compound, space group, case, method, calculated smallest direct gap [eV]
monoclinic Mo1 S1 Se1, No. 8, "2D slab, 4 ML", DFT (LDA), 1.379